DFT results

Crystal  Space group  Functional  Remark  E_mix (ref. AlB₃Sb₄ and AlB₃As₄, both P4̄3m) [meV/atom]
AlAs₂B₃Sb₂  Cmm2  PBEsol+D3  doubtful: it includes the strain energy of another functional's geometry  43.22
AlAsB₃Sb₃  R3m  HSE06  doubtful: it includes the strain energy of another functional's geometry  38.95